Computed values

| Crystal | Space group | Functional | Volume [Å³ per atom] |
|---|---|---|---|
| GaAlNiIr2Zr3Mg | Pm | DFT-PBEsol | 16.8 |
| SnZr2HfO8 | P-42m | DFT-r2SCAN | 11.2 |
| SnAuU | P63/mmc | DFT-r2SCAN | 22.1 |
| Sn2Al3RuSc3 | P-62m | DFT-PBEsol | 19.1 |